r2SCAN+rVV10 gives Ni2Ir2S5 (space group P2/c) a total magnetic moment per atom of 0.00 Bohr magnetons per atom.
r2SCAN+rVV10 predicts that monoclinic Al2BiSe5 (space group #15) has a total magnetic moment per atom of 0.00 Bohr magnetons per atom.
r2SCAN+rVV10 predicts that Ru3P4 (space group Pnma) has a total magnetic moment per atom of 0.00 Bohr magnetons per atom.
DFT (r2SCAN) gives NbMn<sub>6</sub>Os<sub>3</sub> (space group R32, no. 155) a total magnetic moment per atom of 0.03 Bohr magnetons per atom.
r2SCAN+U predicts that Mg<sub>11</sub>Mn<sub>7</sub>Fe<sub>2</sub>GaRhGe<sub>8</sub>O<sub>40</sub> (space group R3m, no. 160) has a total magnetic moment per atom of 0.00 Bohr magnetons per atom.
DFT (r2SCAN) predicts that Ca<sub>3</sub>Y<sub>2</sub>Sb<sub>4</sub> (space group Pnma, no. 62) has a total magnetic moment per atom of 0.00 Bohr magnetons per atom.
r2SCAN+rVV10 gives Sc<sub>3</sub>InSe<sub>6</sub> (space group C2/m, no. 12) a total magnetic moment per atom of 0.00 Bohr magnetons per atom.
DFT (r2SCAN) gives SrMn3S4 (space group P3121) (remark: the magnetic order is undecided) a total magnetic moment per atom of 0.21 Bohr magnetons per atom.
DFT (r2SCAN) predicts that Ba<sub>3</sub>BiSnO<sub>4</sub> (space group P4/nmm, no. 129) has a total magnetic moment per atom of 0.03 Bohr magnetons per atom.
r2SCAN+U+rVV10 gives LaFeSnO<sub>5</sub> (space group C2/m, no. 12) a total magnetic moment per atom of 0.00 Bohr magnetons per atom.
r2SCAN+rVV10 predicts that TaNF2 (space group P-421m) has a total magnetic moment per atom of 0.00 Bohr magnetons per atom.
DFT (r2SCAN) gives Ti2SiN4 (space group Pnma) a total magnetic moment per atom of 0.00 Bohr magnetons per atom.